{"compound": "FeIrPd", "space_group": "P4/nmm", "method": "DFT-r2SCAN", "G [GPa]": 95.8, "Young's modulus of elasticity [GPa]": 251, "Poisson ratio (ν)": 0.31, "volumetric mass density [g/cm3]": 14.1, "bulk modulus B [GPa]": 220, "universal anisotropic index": 0.67}
{"compound": "BaCoRhAs2", "space_group": "#119", "method": "DFT-r2SCAN", "V_zz at the Ba nucleus [×10²¹ V/m²]": -7.14, "asymmetry parameter of the electric field gradient at Ba": 0.00, "magnitude of e²qQ/h at the Ba site [MHz]": 40.7, "maximum barium nuclear quadrupole resonance (NQR) frequency [MHz]": 20.4, "V_zz at the Co nucleus [×10²¹ V/m²]": 0.67, "asymmetry parameter of the electric field gradient at Co": 0.16}
{"compound": "Mg2Pd2Bi", "space_group": "P4/mbm", "method": "DFT-r2SCAN", "average volume per atom [Å³ per atom]": 18.8}
{"compound": "La12Y3In", "space_group": "#123", "method": "DFT-r2SCAN", "formation energy [eV/atom]": -0.09}
{"compound": "BiSc4N2S", "space_group": "#187", "method": "DFT-r2SCAN", "magnitude of e²qQ/h at the N site [MHz]": 0.043, "maximum nitrogen nuclear quadrupole resonance (NQR) frequency [MHz]": 0.032, "V_zz at the S nucleus [×10²¹ V/m²]": 3.01, "asymmetry parameter of the electric field gradient at S": 0.00, "magnitude of e²qQ/h at the S site [MHz]": 5.05, "maximum sulfur nuclear quadrupole resonance (NQR) frequency [MHz]": 2.53}
{"compound": "CaAgAu2Ga", "space_group": "#119", "method": "DFT-r2SCAN", "ε_2 at 0.5 eV excluding the intraband (Drude) term": 93, "ε_2 at 0.75 eV excluding the intraband (Drude) term": 47, "ε_2 at 1 eV excluding the intraband (Drude) term": 28, "ε_2 at 1.25 eV excluding the intraband (Drude) term": 24, "ε_2 at 1.5 eV excluding the intraband (Drude) term": 24, "ε_2 at 2 eV excluding the intraband (Drude) term": 11}
{"compound": "Ru2AlSn", "space_group": "Fm-3m", "method": "DFT-r2SCAN", "remark": "metallic, and in good metals electrons carry most of the heat", "bulk-to-shear modulus ratio": 1.94, "longitudinal sound velocity [km s⁻¹]": 6.11, "shear-wave speed c_s [km s⁻¹]": 3.38, "Debye-averaged speed of sound [km s⁻¹]": 3.76, "T_Debye [K]": 456, "minimum lattice contribution to the thermal conductivity [W/(m K)]": 1.2}
{"compound": "Mg2NiGe2", "space_group": "#12", "method": "DFT-r2SCAN", "reflectivity for light of wavelength 450 nm [%]": 53, "reflectivity for light of wavelength 550 nm [%]": 49, "reflectivity for light of wavelength 633 nm [%]": 47, "reflectivity for light of wavelength 650 nm [%]": 48}
{"compound": "Ca5Si4", "space_group": "#12", "method": "DFT-r2SCAN", "compression modulus [GPa]": 48}
{"compound": "Eu2Re6S11", "space_group": "R-3c", "method": "DFT-r2SCAN", "opposite-spin valence band edge below the VBM [eV]": 0.83, "spin splitting between the conduction band edges [eV]": 0.06}
{"compound": "TiPd2Pt3", "space_group": "#65", "method": "DFT-r2SCAN", "reflectivity for light of wavelength 450 nm [%]": 66, "reflectivity for light of wavelength 550 nm [%]": 66, "reflectivity for light of wavelength 633 nm [%]": 65, "reflectivity for light of wavelength 650 nm [%]": 64}
{"compound": "La2NiCuCd4", "space_group": "Amm2", "method": "DFT-r2SCAN", "nearest-neighbour La–Ni distance [Å]": 2.64, "nearest-neighbour Cu–Cd distance [Å]": 2.73, "nearest-neighbour Ni–Cd distance [Å]": 2.77, "nearest-neighbour La–Cu distance [Å]": 2.86}
{"compound": "Y6Rh2In", "space_group": "#71", "method": "DFT-r2SCAN", "ε_2 at 0.5 eV excluding the intraband (Drude) term": 51, "ε_2 at 0.75 eV excluding the intraband (Drude) term": 42, "ε_2 at 1 eV excluding the intraband (Drude) term": 36, "ε_2 at 1.25 eV excluding the intraband (Drude) term": 32, "ε_2 at 1.5 eV excluding the intraband (Drude) term": 27, "ε_2 at 2 eV excluding the intraband (Drude) term": 18}
{"compound": "TlCdAsCl6", "space_group": "#149", "method": "r2SCAN + SOC", "SOC-induced valence-band spin splitting [meV]": 0.00, "valence-band spin-splitting coefficient α [eV Å]": 0.07, "magnitude of the conduction-band spin splitting [meV]": 27, "conduction band spin splitting parameter α_c [eV Å]": 0.36}
{"compound": "La2MnIr3As4", "space_group": "#115", "method": "DFT-r2SCAN", "bare plasma frequency ω_pl [eV]": 3.08, "Fermi-surface rms average of v_F [×10⁵ m/s]": 4.29, "interconnect figure of merit ρλ [×10⁻¹⁶ Ω m²]": 23.4, "ħω_p,min [eV]": 2.22, "largest intraband plasma frequency [eV]": 3.44, "ρλ product along the best axis [×10⁻¹⁶ Ω m²]": 19.2}
{"compound": "Mg3CrTa3N8", "space_group": "R-3m", "method": "DFT-r2SCAN", "Cr 3d orbital occupancy per atom": 4.4, "occupied Cr 3d band centre relative to the VBM [eV]": -2.10, "Ta 5d orbital occupancy per atom": 2.7, "occupied Ta 5d band centre relative to the VBM [eV]": -4.82, "N 2p orbital occupancy per atom": 4.4, "occupied N 2p band centre relative to the VBM [eV]": -3.72}